Computed values

Crystal, System, Theory, Remark, log10[uptake rate on Mo(110) / uptake rate on HfO2] at 150 °C, log10[uptake rate on Mo(110) / uptake rate on HfO2] at 250 °C, log10[uptake rate on Mo(110) / uptake rate on HfO2] at 350 °C
"bare molybdenum(110) versus amorphous HfO2, OH coverage 6.7 nm⁻²", "initial uptake of tetrakis(dimethylamido)hafnium after the inhibitor pyridine (100 Pa; a full layer wherever it stays), p_precursor = 10 Pa", transition-state theory on rev-vdW-DF2//r2SCAN+rVV10 (no better than guessing on published processes), "this method missed its lab check on sticking probabilities; first steps on ideal surfaces, not a film's selectivity; one patch of a glass that a learned potential made; this approach missed its lab check on selectivity", -28.1, -24.7, -22.1